DFT results

BiNb2O7 (P21/c, No. 14)
functional: r2SCAN+rVV10
formation energy: -2.40 eV/atom

MnCo2Ga8 (Cmmm)
functional: r2SCAN meta-GGA
mass density: 6.81 g cm⁻³
energy above the convex hull of competing phases: 38 meV atom⁻¹
cohesive energy Ec: 3.37 eV/atom
electronic DOS g(EF): 0.34 per eV per atom

Ba3Sb2O8 (0001) (R-3m, No. 166)
functional: r2SCAN meta-GGA
surface energy per unit area: 0.67 J/m^2

CsCl-type RbBr (Pm-3m)
functional: HSE06 hybrid DFT
calculated min. direct gap: 5.57 eV
experiment: RbBr (rocksalt, Fm-3m): band gap 7.4 eV

SrNbWO6 (P212121, No. 19)
functional: r2SCAN meta-GGA
remark: the magnetic order is undecided
largest local moment: 0.20 μ_B
μ_0M_s: 0.00 T
magnitude of the spin polarisation of the Fermi-level density of states: 0.00 %
energy by which FM order is favored over the best competing order: -2 meV per magnetic atom

Sr2YBiSe5 (P-1, No. 2)
functional: r2SCAN meta-GGA
magnetic moment: 0.00 μB per atom

HfWOs2 (Fm-3m)
functional: r2SCAN meta-GGA
formation energy: -0.06 eV/atom

CoAl2Se4 (P-3m1)
functional: r2SCAN+rVV10
mean atomic volume: 22.8 Å³ per atom